Simulation summary

rhombohedral C$_{5}$NbSi$_{4}$ (R3m), neutral V$_{C}$ defect (site 4 of 5), calculated in a cell of 40 atoms
functional: GFN1-xTB (tight binding)
remark: doubtful: the average over energy may be far from the value at the Fermi level itself, and can even change the other way
electronic density of states near the Fermi level (within about 0.4 eV): 0.407 states/eV per atom

tetragonal Cu$_{8}$Sb (copper antimonide) (I4/mmm)
functional: DFT-PBEsol
electronic density of states near the Fermi level (within about 0.4 eV): 0.315 states/eV per atom

rhombohedral CCa$_{2}$GeNi$_{6}$ (R$\bar{3}$m)
functional: v2-sregTM
electronic density of states near the Fermi level (within about 0.4 eV): 0.514 states/eV per atom

orthorhombic AsIn$_{4}$NP$_{2}$ (Pmm2)
functional: DFT-r2SCAN
electronic density of states near the Fermi level (within about 0.4 eV): 0.031 states/eV per atom

tetragonal intermetallic MgZr$_{2}$Mo (P4/mmm)
functional: DFT-PBEsol
electronic density of states near the Fermi level (within about 0.4 eV): 0.933 states/eV per atom

FeNiGa2 (P4/mmm), Al substituting for Ga, 1 in 16
functional: DFT-r2SCAN
electronic density of states near the Fermi level (within about 0.4 eV): 0.455 states/eV per atom

trigonal Ta$_{2}$W$_{3}$MoN$_{6}$ (tantalum tungsten molybdenum nitride) (P3m1), neutral Ta$_{Mo}$ defect, calculated in a cell of 48 atoms
functional: DFT-r2SCAN
electronic density of states near the Fermi level (within about 0.4 eV): 0.538 states/eV per atom

monoclinic ZrSe$_{3}$ (zirconium selenide) (P2$_{1}$/m), Ir$_{Se}$ defect (site 3 of 3), 1 of 24 replaced
functional: r²SCAN+D3(BJ)
electronic density of states near the Fermi level (within about 0.4 eV): 0.119 states/eV per atom
spin polarisation near the Fermi level: -28.00 %
total spin moment per cell: 1 Bohr magnetons
maximum site-projected spin moment: 0.833 Bohr magnetons

trigonal Ta$_{3}$MoGa$_{2}$C$_{2}$ (tantalum molybdenum gallium carbide) (P3m1)
functional: HSEsol
electronic density of states near the Fermi level (within about 0.4 eV): 0.308 states/eV per atom

cubic intermetallic ZrIrCo$_{4}$ (F$\bar{4}$3m)
functional: DFT-HSE06
electronic density of states near the Fermi level (within about 0.4 eV): 0.636 states/eV per atom
spin polarisation near the Fermi level: -36.77 %
maximum site-projected spin moment: 2.179 Bohr magnetons

hexagonal intermetallic SrPt$_{2}$Zn$_{3}$ (P6/mmm)
functional: DFT-PBEsol
electronic density of states near the Fermi level (within about 0.4 eV): 0.362 states/eV per atom

hexagonal ZrTa$_{2}$NbN$_{4}$ (zirconium tantalum niobium nitride) (P$\bar{6}$m2), neutral V$_{N}$ defect (next to 3 Nb and 3 Ta), calculated in a cell of 32 atoms
functional: HISS
electronic density of states near the Fermi level (within about 0.4 eV): 0.265 states/eV per atom

tetragonal CaRh$_{4}$P$_{3}$ (calcium rhodium phosphide) (P4/mmm), neutral V$_{Rh}$ defect, calculated in a cell of 32 atoms
functional: DFT-HSE06
electronic density of states near the Fermi level (within about 0.4 eV): 0.284 states/eV per atom

Ti3MoSi4 (Cmc21), neutral Mo vacancy, 32-atom cell
functional: DFT-PBEsol
electronic density of states near the Fermi level (within about 0.4 eV): 0.494 states/eV per atom

LaYP2 (R-3m)
functional: SG4
electronic density of states near the Fermi level (within about 0.4 eV): 0.147 states/eV per atom

Ca2IrRh3 (R-3m), neutral Rh vacancy, 24-atom cell
functional: revTPSS
remark: doubtful: the average over energy may be far from the value at the Fermi level itself, and can even change the other way
electronic density of states near the Fermi level (within about 0.4 eV): 0.940 states/eV per atom

tetragonal BaCaIr$_{2}$N$_{2}$ (barium calcium iridium nitride) (P$\bar{4}$m2)
functional: AM05
electronic density of states near the Fermi level (within about 0.4 eV): 0.387 states/eV per atom

orthorhombic Cu$_{2}$GeSe$_{3}$, Ti$_{Cu}$ defect, 1 of 10 replaced
functional: DFT-r2SCAN
electronic density of states near the Fermi level (within about 0.4 eV): 0.214 states/eV per atom
spin polarisation near the Fermi level: 22.96 %
total spin moment per cell: 1.577 Bohr magnetons
maximum site-projected spin moment: 1.174 Bohr magnetons

L10 IrV, As$_{V}$ defect, 1 of 16 replaced
functional: DFT-HSE06
electronic density of states near the Fermi level (within about 0.4 eV): 0.576 states/eV per atom

monoclinic C$_{3}$Hf$_{3}$NZr (Cm), neutral V$_{N}$ defect (next to 3 Hf and 3 Zr), calculated in a cell of 48 atoms
functional: BLYP
electronic density of states near the Fermi level (within about 0.4 eV): 0.167 states/eV per atom

rhombohedral intermetallic Ta$_{4}$Mo$_{3}$ (R$\bar{3}$m)
functional: OFR2
electronic density of states near the Fermi level (within about 0.4 eV): 0.809 states/eV per atom

hexagonal intermetallic Hf$_{6}$NiPd$_{5}$Ga$_{6}$ (P$\bar{6}$), near configuration
functional: r²SCAN+rVV10
electronic density of states near the Fermi level (within about 0.4 eV): 0.365 states/eV per atom
pair interaction energy E$_{int}$ (negative values indicate attraction): -0.061 eV

Ti2NbGe2 (P4/mbm)
functional: vdW-DF-cx
electronic density of states near the Fermi level (within about 0.4 eV): 0.556 states/eV per atom

hexagonal LaZnSi (lanthanum zinc silicide) (P6$_{3}$/mmc), neutral Zn$_{i}$ defect, calculated in a cell of 24 atoms
functional: DFT (LDA)
electronic density of states near the Fermi level (within about 0.4 eV): 0.445 states/eV per atom